DFT results

KFe3F7 [R-3] / r2SCAN+U+rVV10 / atomic volume 15.8 Å³/atom
CaRe2O6 [Pmc21] / r²SCAN / ρ 7.63 g/cm³ / energy relative to competing phases 31 meV per atom / cohesive energy 5.89 eV atom⁻¹ / density of states at the Fermi energy 0.41 per eV per atom
La2SeI4 [C2/m] / DD-r2SCANH with spin-orbit coupling / excess of the smallest direct bandgap over the fundamental bandgap at the DD-r2SCANH level 0.41 eV
CsRbFe2Te4 [P2/c] / r2SCAN linear response, mean field / Néel temperature in the mean-field approximation (linear response) 1464 K